Calculated properties

r2SCAN, of the electrons alone, at long wavelengths run on rhombohedral B2O3 [R3] finished: index of refraction = 1.472, birefringence = 0.105 [measured: B2O3 (amorphous): refractive index 1.485 (at 589 nm); B2O3 (hexagonal, P3121): size of the birefringence 0.033]
r2SCAN, of the electrons alone run on LuCuTeSe [P3m1] finished: index of refraction = 3.057, birefringence = 0.190
r2SCAN, of the electrons alone, at long wavelengths run on cubic LaAcF6 [Pm-3] finished: index of refraction = 1.710, birefringence = 0.000
r2SCAN, of the electrons alone, at long wavelengths run on monoclinic Na3TaO4 [P2/c] finished: index of refraction = 1.774, birefringence = 0.142
r2SCAN, of the electrons alone run on Tl2HgSnTe4 [I-42m] finished: index of refraction = 3.706, birefringence = 0.295
r2SCAN, of the electrons alone, at long wavelengths run on tetragonal Hg2BeSnS4 [I-42m] finished: index of refraction = 2.897, birefringence = 0.331
r2SCAN, of the electrons alone, at long wavelengths run on trigonal Rb2PbF6 [P31c] finished: index of refraction = 1.480, birefringence = 0.018
r2SCAN, of the electrons alone, at long wavelengths run on Sr(N3)2 [Fddd] finished: index of refraction = 1.685, birefringence = 0.362
r2SCAN, of the electrons alone, at long wavelengths run on orthorhombic SrMgH4 [Cmc21] finished: index of refraction = 1.951, birefringence = 0.021
r2SCAN, of the electrons alone, at long wavelengths run on triclinic LiBeAlF6 [P1] finished: index of refraction = 1.322, birefringence = 0.011
r2SCAN, of the electrons alone, at long wavelengths run on monoclinic KN3 [P2/m] finished: index of refraction = 1.546, birefringence = 0.394 [measured: KN3 (I4/mcm): size of the birefringence 0.14 (at 589 nm, approximate value)]
r2SCAN, of the electrons alone, at long wavelengths run on ReO3-type CaZrF6 finished: index of refraction = 1.378, birefringence = 0.000